Calculated properties

a-InGaZnO4 at a low density of 5.24 g/cm³, O atom (bonded to 1 In, 1 Ga and 1 Zn; 3.26 Å from the defect) at an O vacancy (charge 0; the missing O was bonded to 1 In, 1 Ga and 2 Zn; nearest metals Ga at 1.5 Å, In at 1.9 Å, Zn at 2.4 Å, Zn at 2.5 Å and Zn at 3.6 Å)
functional: r2SCAN meta-GGA
remark: such values missed their lab check; a learned potential made the glass
NQCC C_Q for ¹⁷O: 4.53 MHz
EFG asymmetry parameter η: 0.88